First-principles data

r2SCAN meta-GGA predicts that a Hf substitutional on Ta (Hf_Ta) in Mo9 Ta2 [P-1] (1 in 6) has a mean density of states in a window of roughly ±0.4 eV centred on E_F of 0.474 states/eV per atom.